V4MoAl (P4/mmm), neutral vanadium antisite on the aluminum site, 24-atom supercell, elemental reference states
functional: PET-OMat-S (machine-learned potential)
defect formation energy: 0.30 eV

Ni2Zr3Ge4 (C2/m), neutral germanium vacancy (3-fold site), 27-atom supercell, elemental reference states
functional: SevenNet-0 (machine-learned potential)
defect formation energy: 2.15 eV

CaAuBi (Cmc2_1), neutral gold vacancy, 24-atom supercell, elemental reference states
functional: optB88-vdW
remark: doubtful: it includes the strain energy of another functional's geometry
defect formation energy: 0.28 eV

Ga6Se5S, neutral selenium vacancy (site 4 of 5) in a sheet, 36-atom supercell, elemental reference states
functional: GAM
remark: doubtful: it includes the strain energy of another functional's geometry
defect formation energy: 2.01 eV

VAu6Ag (P4/mmm), neutral gold vacancy (next to 4 Ag and 8 Au), 32-atom supercell, elemental reference states
functional: r²SCAN+rVV10
remark: doubtful: it includes the strain energy of another functional's geometry
defect formation energy: 0.75 eV

HfSnO4 (Pmmm), neutral tin vacancy (site 2 of 2), 24-atom supercell, elemental reference states
functional: DFT (PBEsol)
defect formation energy: 12.35 eV

HfZrMoIr (F-43m), neutral iridium vacancy, 32-atom supercell, elemental reference states
functional: HSE06 hybrid DFT
remark: doubtful: it includes the strain energy of another functional's geometry
defect formation energy: 4.93 eV

ZrPtGa (P6_3/mmc), neutral gallium vacancy, 36-atom supercell, elemental reference states
functional: r2SCAN meta-GGA
remark: doubtful
defect formation energy: 2.42 eV